PBEsol+DMFT at 600 K with a fixed double counting, paramagnetic run on K6TiTe4 [P6_3mc], double counting: fixed, kelvin: 600 finished: paramagnet's largest lasting local moment along one axis by DMFT = 2.0 μB, largest instantaneous local moment along one axis by DMFT = 2.17 μB
PBEsol+DMFT at 600 K, paramagnetic run on Rb2CrVCl6 [I4/m], double counting: following, kelvin: 600 finished: paramagnet's largest lasting local moment along one axis by DMFT = 3.9 μB, largest instantaneous local moment along one axis by DMFT = 3.97 μB